| Compound | Symmetry | System | Method | Remark | Result |
|---|---|---|---|---|---|
| Os<sub>2</sub>Al<sub>3</sub> | I4/mmm, No. 139 | O–vacancy defect pair (O<sub>i</sub>–V<sub>Al</sub>), empty 2a site of the Al sublattice | DFT-PBEsol | not checked against measurements; a lower pair with a displaced host atom isn't counted; only metastable, as the same atoms are lower as a pair | formation energy relative to the most stable O site in the extreme Os-rich limit, where a native defect has zero formation energy 2.57 eV; formation energy relative to the most stable O site in the extreme Al-rich limit, where a native defect has zero formation energy 5.32 eV; ΔE<sub>f</sub> relative to the most stable O site (midpoint chemical potentials) 3.94 eV |
| otherwise uncovered (110) surface of InP | - | reaction Ga(C2H5)2* → GaC2H5* + H* + C2H4(g) (β-hydride elimination; the group's β H atom goes to a surface In atom that is bonded to its site) at two bonded surface atoms (In-H and P-Ga(C2H5)2), 1.47 nm² simulation cell | transition-state theory on r²SCAN+rVV10 | not checked against measurements; the products lie above the transition state | log10[k(400 °C)/s⁻¹], starting from the first state of the path 0.9; log10[k(550 °C)/s⁻¹], starting from the first state of the path 3.2; log10[k(700 °C)/s⁻¹], starting from the first state of the path 4.7 |
| β-Si<sub>3</sub>N<sub>4</sub>(0001) termination carrying 6.0 NH<sub>2</sub> + 6.0 NH per nm² | - | W atom (in Cl3H3N2W; bonded to N and 3 Cl, and to N of the surface) of the adsorbed product of the step N-WCl4* + N2H4 → N-WCl3(NHNH2)* + HCl (earlier: WCl5 binds at N-H and loses Cl as HCl), θ = 0.67 nm⁻² | HSE06 ΔSCF on r²SCAN+rVV10 geometries | not checked against measurements; the product may have lower forms; about the mean of a spin-split line; less sure for a transition metal in a compound | W 4f7/2 CLS relative to W coordinated to 6 F in an isolated WF<sub>6</sub> molecule -9.18 eV |
| Ge(100)-(2×1), with one OH and one H on each dimer, and every OH on the same side of the row | - | band of the bend of GeH bonded to three Ge (6 modes per cell) at the reacting site after the step O-H* + HfCl4 → O-HfCl3* + HCl, 1.3 nm² cell | DFT-PBEsol | not checked against measurements; the product may have lower forms | infrared band strength per cell for out-of-plane polarisation 5.4 km/mol |
| diffusion of the Ni self-interstitial along the coincidence interface of Si-terminated NiSi2(111) with N-terminated TiN(111) | - | matched at 7:12 surface cells, rotated by 10.9°, TiN strained by -2.8% and -2.8% | RPBE | the same calculation in r2SCAN missed its lab check; an idealized interface; a path might leave an antisite behind | minimum migration barrier over directions, relative to the bulk value -0.32 eV; migration barrier in the easiest direction minus the bulk's, plus the segregation energy -1.58 eV |
| Cu<sub>2</sub>Al<sub>3</sub> | P-3m1, No. 164 | N–vacancy defect pair (N<sub>i</sub>–V<sub>Al</sub>), empty 1a site of the Al sublattice | RPBE | not checked against measurements; a lower pair with a displaced host atom isn't counted; only metastable, as the same atoms are lower as a pair | formation energy relative to the most stable N site in the extreme Cu-rich limit, where a native defect has zero formation energy 0.99 eV; formation energy relative to the most stable N site in the extreme Al-rich limit, where a native defect has zero formation energy 1.47 eV; ΔE<sub>f</sub> relative to the most stable N site (midpoint chemical potentials) 1.20 eV |
| SiH2Cl2 adsorbed on GaN(0001), with three F for every four top Ga atoms | - | coverage 0.95 per nm², intact | rev-vdW-DF2//r²SCAN+rVV10 | not checked against measurements; the slab has an unscreened polarization field; at best metastable, as a reacted form is lower in r2SCAN+rVV10; a bond of the surface opens | adsorbate binding energy E<sub>b</sub> (more negative = stronger binding) -1.05 eV |
| the gas-phase ligand exchange Ir(acac)(cod) + TiCl4 → Ir(cod)Cl + Ti(acac)Cl3 | - | acac: acetylacetonate, cod: 1,5-cyclooctadiene | transition-state theory with Eckart tunneling on r²SCAN-D4//ωB97X-D3(BJ) | not checked against measurements; overstated, as the saddle lies below the reactants | log10 of the high-pressure-limit rate constant (cm³ molecule⁻¹ s⁻¹) at 100 °C -16.9; log10 of the high-pressure-limit rate constant (cm³ molecule⁻¹ s⁻¹) at 200 °C -16.7; log10 of the high-pressure-limit rate constant (cm³ molecule⁻¹ s⁻¹) at 300 °C -16.5; log10 of the high-pressure-limit rate constant (cm³ molecule⁻¹ s⁻¹) at 400 °C -16.4 |
| a parallel bilayer of GaSe-type AlSe on HfSe2 in AbC AbbA stacking | - | sites lettered from the bottom, anions in capitals, strained to a common lattice | optB86b-vdW | not checked against measurements | electrostatic potential step Δφ across the slab (vacuum above minus below) 102.2 mV; interlayer shear mode of rigid layers 15.9 cm-1; ω<sub>LBM</sub> (rigid layers) 29.2 cm-1 |
| reconstructed clean C54-TiSi<sub>2</sub>(001) after adsorption of 23.0 F per nm² | - | removal of one surface atom as Ti(g), in-plane supercell area: 1.57 nm2 | RPBE//r²SCAN+rVV10 | not checked against measurements; a rebuilt layer, which a real surface needn't reach; an upper bound; r2SCAN+rVV10's magnetism here may be an artefact | lowest removal energy found among the sites, with any ligands supplied by the surface 6.24 eV |
| the reaction W((CH3)3CN)2(N(CH3)2)2(g) + 6 H2O2(g) → W(s) + 12 CO(g) + 21 H2(g) + 2 N2(g) | - | - | ωB97M(2) with measured sublimation enthalpies | the same calculation in ωB97M-V missed its lab check | heat of reaction at 298 K (ΔH) -2.63 eV |
| HfO2 | Pca21 | C on O's site, on the O site with 4 Hf neighbours at a mean 2.18 Å, net spin 0 μB at charge +4 and 1 μB at charge +3, in a metastable form at charge +4 | DFT-HSE06 | it has rearranged away from the named sites; such values missed their lab check | energy released on relaxing charge state +4 from the equilibrium geometry of charge state +3 to its own 1.50 eV; mean number of phonons emitted (Huang–Rhys factor) on relaxing in charge state +4 from the charge +3 geometry 48; accepting-mode phonon energy ħΩ for charge state +4, along the +4/+3 configuration coordinate 27 meV; energy released on relaxing charge state +3 from the equilibrium geometry of charge state +4 to its own 1.53 eV; mean number of phonons emitted (Huang–Rhys factor) on relaxing in charge state +3 from the charge +4 geometry 42; accepting-mode phonon energy ħΩ for charge state +3, along the +4/+3 configuration coordinate 32 meV |
| In-Ga-Zn oxide (amorphous, 4:2:3 metal atomic ratio) | - | O atom (bonded to 4 Ga; to 3 Ga without the defect; 3.86 Å from the defect) at an O vacancy with one H 2.8 Å away (charge -1; as H on metal; the missing O was bonded to 3 In; the metals nearest to the vacant site are In at 1.9 Å, In at 2.0 Å, In at 2.5 Å, In at 3.1 Å and In at 3.2 Å) | LAK on r²SCAN geometries | such values missed their lab check; a learned potential made the glass; metals trap two of the electrons, and in HSE06 such forms are almost never as stable as charge +1 | ¹⁷O C_Q -2.77 MHz |
| Ir | Fm-3m | free-standing 3.11 nm thick (111) film, 14 atomic layers, with 7.8 N atoms/nm² adsorbed in an ordered layer on the top face, 300 K, current along [1-21] | PBEsol + non-self-consistent spin-orbit coupling on rescaled r²SCAN geometries | not checked against measurements | width-normalised Sharvin conductance G<sub>Sh</sub>/W 56.6 G₀/nm; Sharvin conductance per unit area 1.41 ×10¹⁵ S/m²; ballistic conductance per unit area normalised by its bulk value 0.737; σ/σ<sub>bulk</sub> (same constant τ) 0.570; G<sub>bal</sub>/G<sub>bal</sub>,clean along the same crystal direction 0.864 |
| a-Ga-Zn-O (cation ratio Ga:Zn = 1:1) | - | Zn atom (bonded to 4 O at 1.92 to 2.12 Å), defect-free, melt-quenched sample 7 | HSE06 on r²SCAN geometries | such values missed their lab check; a learned potential made the glass | ⁶⁷Zn quadrupolar coupling constant C_Q -21.2 MHz |
| Hf diffusion along the coincidence interface of Cu(111) with bcc Ta(110) | - | 14:10 coincidence cell, rotation angle 10.2°, Ta strained by 3.1% and -2.7% | DFT-PBEsol | the same calculation in r2SCAN missed its lab check; an idealized interface | ΔE<sub>sub</sub> of Hf relative to the most stable Hf state there 0.00 eV; energy difference between the substitutional Hf–vacancy pair on Cu sites and the most stable state of Hf there 0.02 eV |